PtAu (P63/mmc) was studied in DFT (r2SCAN), where its resistivity times mean free path, ρλ (in the basal plane) equals 7.321 10⁻¹⁶ Ω m² and its resistivity times mean free path, ρλ (along c) equals 12.53 10⁻¹⁶ Ω m².